Computed values

HSE06 run on PbGe2Br6, neutral Vac_Br (next to 2 Ge and 1 Pb) in a sheet, supercell of 27 atoms finished: calculated widest DOS gap near the Fermi level EF = 1.663 eV, highest spin magnetic moment among all atomic sites = 0.150 Bohr magnetons
optPBE-vdW run on B20 nickel monosilicide in P213, no. 198 finished: near-Fermi-level density of states (DOS, window half-width ≈ 0.2 eV) = 0.357 states/eV per atom
r2SCAN+SOC run on Au3Ag3Ga in P63/m, no. 176, Cd_Ga, sublattice concentration 1/4 finished: near-Fermi-level density of states (DOS, window half-width ≈ 0.4 eV) = 0.270 states/eV per atom
MS-PBEl run on (110) NbWMo2 surface in F-43m, no. 216, 6.7 Å slab (remark: doubtful: it includes the strain energy of another functional's geometry) finished: surface energy γ = 3.14 J/m²
r2SCAN+rVV10 run on NaAlI4 in I-4, (100) surface, 14.3 Å film finished: E_vac − E_CBM = 2.42 eV
BEEF-vdW run on fergusonite yttrium orthoniobate in C2/c, no. 15, Sr_Nb, sublattice concentration 1/4 (remark: doubtful: it includes the strain energy of another functional's geometry) finished: energy of substitution = 7.33 eV
vdW-DF-cx run on yttrium triiodide (YI3), Hf_Y in a sheet, sublattice concentration 1/8 finished: net spin magnetic moment per cell = 1 Bohr magnetons, highest spin magnetic moment among all atomic sites = 0.690 Bohr magnetons
PBEsol run on (110) SrMg2Au surface in Cmcm, no. 63, 12.3 Å slab finished: WF = 3.46 eV